DFT results

Crystal	Case	Theory	Remark	Result
amorphous In-Ga oxide (In:Ga = 2:1)	O atom (bonded to 2 In and 1 Ga; 2.75 Å from the defect) at an O vacancy holding one H (charge -1; as H on metal; the missing O was bonded to 3 In and 1 Ga; nearest metals In at 1.9 Å, Ga at 2.1 Å, In at 2.1 Å, In at 2.6 Å and In at 3.3 Å)	r2SCAN	such values missed their lab check; a learned potential made the glass; the structure isn't a minimum in HSE06; it may ionize in a larger cell; metals trap two of the electrons, and in HSE06 such forms are almost never as stable as charge +1	quadrupole coupling C_Q of ¹⁷O 4.16 MHz; field-gradient asymmetry η 0.43
amorphous Ga-Zn oxide (Ga:Zn = 1:1)	O atom (bonded to 2 Ga and 1 Zn; 3.46 Å from the defect) at interstitial H (charge +1; as a hydroxyl; nearest metals Zn at 2.2 Å, Zn at 2.5 Å, Ga at 2.7 Å, Zn at 2.7 Å and Ga at 2.8 Å)	HSE06 on r2SCAN geometries	such values missed their lab check; a learned potential made the glass; includes a lasting rearrangement of the glass	quadrupole coupling C_Q of ¹⁷O 5.71 MHz
amorphous In-Ga-O with In:Ga = 1:5	O atom (bonded to 3 Ga at 1.86 to 1.88 Å), melt-quench model no. 8, without defects	HSE06 on r2SCAN geometries	such values missed their lab check; a learned potential made the glass	quadrupole coupling C_Q of ¹⁷O 5.49 MHz
amorphous Ga-Zn-O with Ga:Zn = 2:1	O atom (bonded to 3 Ga; to 3 Ga and 1 Zn without the defect; 2.96 Å from the defect) at interstitial H (charge +1; as a hydroxyl; nearest metals Ga at 2.3 Å, Ga at 2.4 Å, Ga at 2.6 Å, Ga at 3.3 Å and Ga at 3.3 Å)	HSE06 on r2SCAN geometries	such values missed their lab check; a learned potential made the glass	quadrupole coupling C_Q of ¹⁷O 5.50 MHz
amorphous Ga-Zn-O with Ga:Zn = 5:1	O atom (bonded to 1 Ga and 2 Zn; to 2 Ga and 2 Zn without the defect; 2.59 Å from the defect) at an O vacancy with one H 3.9 Å away (charge -1; as H on metal; the missing O was bonded to 2 Ga and 2 Zn; the metals nearest to the vacant site are Ga at 1.4 Å, Ga at 1.7 Å, Ga at 2.1 Å, Ga at 3.0 Å and Ga at 3.6 Å)	LAK on r2SCAN geometries	such values missed their lab check; a learned potential made the glass; metals trap two of the electrons	quadrupole coupling C_Q of ¹⁷O 4.77 MHz
In-Ga-Zn oxide (amorphous, 1:4:1 metal atomic ratio)	O atom (bonded to 3 Ga; 2.29 Å from the defect) at an O vacancy (charge 0; the missing O was bonded to 1 In and 3 Ga; nearest metals Ga at 1.5 Å, Ga at 2.0 Å, Ga at 2.4 Å, In at 2.5 Å and Ga at 3.2 Å)	HSE06 on r2SCAN geometries	such values missed their lab check; a learned potential made the glass	quadrupole coupling C_Q of ¹⁷O 4.59 MHz
amorphous In-Ga-Zn oxide (In:Ga:Zn = 2:1:3)	O atom (bonded to 1 In, 1 Ga and 2 Zn; 3.15 Å from the defect) at an O vacancy holding one H (charge -1; as H on metal; the missing O was bonded to 2 In and 1 Ga; nearest metals In at 1.9 Å, Ga at 1.9 Å, In at 2.4 Å, Zn at 2.6 Å and Zn at 3.3 Å)	LAK on r2SCAN geometries	such values missed their lab check; a learned potential made the glass; it may ionize in a larger cell; metals trap two of the electrons, and in HSE06 such forms are almost never as stable as charge +1	quadrupole coupling C_Q of ¹⁷O -2.76 MHz
amorphous In-Zn-O with In:Zn = 2:1	O atom (neighbours Zn at 1.99 Å (which has 4 O), In at 2.09 Å (4 O), In at 2.18 Å (5 O), In at 2.30 Å (5 O); 2.65 Å from the defect) at an O vacancy holding one H (charge +1; as H on metal; the missing O was bonded to 4 In; nearest metals In at 1.9 Å, In at 2.4 Å, In at 2.4 Å, In at 2.8 Å and Zn at 3.5 Å)	r2SCAN	such values missed their lab check; a learned potential made the glass	quadrupole coupling C_Q of ¹⁷O -2.15 MHz; field-gradient asymmetry η 0.66